1. LAU-type SiO2 with 0 CH2 bridges: PBE perturbation theory for the electronic part and Born charges, with r2SCAN-D4 force constants zero-frequency dielectric constant 3.22
2. ZSM-22-type SiO$_2$ (TON) with 11 CF$_2$ linkages: PBE perturbation theory for the electronic part and Born charges, with r2SCAN-D4 force constants zero-frequency dielectric constant 3.84